Simulation summary

TaW4TiN6 (P-6m2) by HSE06 → theoretical band gap 0.0 eV
Ti3MoSi4 (Pmmm, orthorhombic), +1.5% isotropic strain within the (001) plane by SOGGA → density of states within about 0.2 eV of the Fermi level 0.606 states/eV per atom, energy relative to the unstrained cell 3.359 meV/atom, mean in-plane stress, positive in tension 2.696 GPa
AsOF (P2_1/c, monoclinic) by rev-vdW-DF2 → shear modulus (Hill average) 9.36 GPa, Young's modulus (Hill average) 23.60 GPa, energy relative to the P21 structure -11.22 meV/atom, Poisson's ratio (Hill average) 0.261
elemental nitrogen (P6_3/mmc, hexagonal), -2% isotropic strain within the (0001) plane by TASK (remark: doubtful) → hole mass (harmonic mean over directions) 3.794 m_e
BaSeI (Immm, orthorhombic), same cell size and shape as BaSeBr by HSE06 → theoretical band gap 2.8 eV
Li2O (Pnma), +1.5% uniaxial strain along [001], other dimensions held by r2SCAN-L (remark: doubtful: the differences between the cells may be largely numerical noise or rounding) → mean electron mass 0.80 electron masses
Ta5W2 (C2/m, monoclinic), -0.5% isotropic strain within the (001) plane by r²SCAN → volume 17 Å³ per atom
Sr3GeO (Pnma, orthorhombic), uniaxially strained by +2.4% along [010], zero transverse strain by GW (G0W0 from r2SCAN) (remark: doubtful: the k-mesh, or the interpolation on it, may be too coarse) → theoretical smallest direct gap 0.846 eV
VNi5 (Cmmm) by r²SCAN → lattice constant a 3.503 Å, lattice constant b 10.41 Å, lattice constant c 3.533 Å, density 8.881 g/cm³, mean distance to the nearest neighbour 2.448 Å, shortest distance from Ni to its first shell of neighbours 2.440 Å
Pt2Co3Si4 (P3m1, trigonal) by AM05 (remark: doubtful: it includes the strain energy of another functional's geometry) → energy of formation -0.4 eV per atom
CaPdSn2 (Pnma, orthorhombic) by PBEsol (remark: doubtful) → density of states within about 0.4 eV of the Fermi level 0.400 states/eV per atom
Hf2Ti2BiSb (I4mm, tetragonal) by vdW-DF-cx → theoretical band gap 0.0 eV
VNi6Si (P4/mmm, tetragonal), uniaxial [100] strain of -0.8% by r²SCAN → volume 11 Å³ per atom
In5Ga3Se7S (P3m1, trigonal), external pressure of 0.5 GPa by HSE06+D3 → lattice constant a 3.885 Å, lattice constant c 33.25 Å, density 5.228 g/cm³, mean distance to the nearest neighbour 2.552 Å, shortest distance from In to its first shell of neighbours 2.604 Å, longest distance from In to its first shell of neighbours 2.774 Å
Hg2CdO3 (Cmc2_1, orthorhombic) by PBEsol → volume 17 Å³ per atom
La2Ir3CuGa4 (P-4m2, tetragonal) by r²SCAN → bulk modulus 130 GPa
K2Na2PoSe (P4/nmm) by PBEsol → volume 32 Å³ per atom
CoPd5 (Cmmm, orthorhombic) by PBEsol+DMFT → largest lasting moment of a d shell in the paramagnet 1.925 μB, largest instantaneous moment of a d shell 2.010 μB
MgPd3 (Pmmn, orthorhombic), external pressure of 3 GPa by r²SCAN → longest distance from Pd to its first shell of neighbours 2.817 Å, change in volume -1.976 %
Cr2Al (P-3m1), spins up-up-down by r²SCAN → largest spin moment on one atom 0.007 μB [experiment: Cr2Al (β, I4/mmm): ordered moment = 0.92 μB (for Cr, low-temperature limit)]
Ba2La2O5 (P2_1/c, monoclinic), +1.5% isotropic strain within the (001) plane by evGW0@r2SCAN → theoretical smallest direct gap 5.883 eV
In4GaN2As3 (Cm) by PET-OMAD-S (machine-learned potential) → shear modulus (Hill average) 29.62 GPa, Young's modulus (Hill average) 77.80 GPa, Poisson's ratio (Hill average) 0.313, Vickers hardness (empirical estimate) 4.473 GPa, longitudinal speed of sound in a polycrystal 4.192 km/s, transverse speed of sound in a polycrystal 2.187 km/s
ErCr2Ga2 (I4/mmm, tetragonal) by MACE-MPA-0 (machine-learned potential) (remark: without LO-TO splitting) → top optical phonon 230 cm⁻¹
V2Sn (I4/mmm, tetragonal), +3% isotropic strain within the (001) plane by PBEsol → density of states within about 0.2 eV of the Fermi level 0.666 states/eV per atom, mean Fermi velocity 3.113 10⁵ m/s, energy relative to the unstrained cell 21.81 meV/atom, mean in-plane stress, positive in tension 7.109 GPa